{"formula": "gas-phase dissociative ionization e⁻ + CoCp(C2H4)2 → CoCp(C2H4) + C2H4⁺ + 2 e⁻", "xc": "r2SCAN-D4//ωB97X-D3(BJ)", "remark": "not checked against measurements; the double hybrid and the other functionals disagree", "thermochemical threshold energy at 0 K [eV]": 11.23}
{"formula": "the gas-phase ion-pair formation e⁻ + GaMeI2 → GaI2⁻ + CH3⁺ + e⁻", "xc": "PBE0-D3(BJ)//ωB97X-D3(BJ)", "remark": "not checked against measurements", "thermochemical threshold energy at 0 K [eV]": 9.79}
{"formula": "gas-phase dissociative ionization e⁻ + ZnMeF → ZnMe + F⁺ + 2 e⁻", "xc": "B2GP-PLYP-D3(BJ)//ωB97X-D3(BJ)", "remark": "not checked against measurements", "thermochemical threshold energy at 0 K [eV]": 22.86}
{"formula": "ionizing collision of an electron with a free MgF molecule yielding Mg + F⁺ + 2e", "xc": "B2GP-PLYP-D3(BJ)//ωB97X-D3(BJ)", "remark": "not checked against measurements", "thermochemical threshold energy at 0 K [eV]": 21.86}